Computed values

[scalar-relativistic r²SCAN] technetium–rhenium neutral-atom pair in isolation, lab energies for Re on stationary Tc, classical scattering off the repulsive wall of the lowest electronic state found (remark: not checked against measurements): Sn(E = 290 eV) = 614 eV Å², Sn(E = 871 eV) = 1270 eV Å², Sn(E = 2902 eV) = 2540 eV Å², Sn(E = 8706 eV) = 4300 eV Å²